| Compound | Space group | Functional | Result |
|---|---|---|---|
| HfSnO4 | Cmmm, No. 65 | r2SCAN | shallow-acceptor binding energy (hydrogenic effective-mass model) 167.02 meV; acceptor Bohr radius 2.9 Å; donor level depth E_C − E_D (hydrogenic model) 23.61 meV; effective donor Bohr radius a_D 18.5 Å; ε_static (point-charge screening) 16.4 |
| ZrAlSi (110) | I41/amd, No. 141 | r2SCAN | specific surface energy 1.59 J/m2 |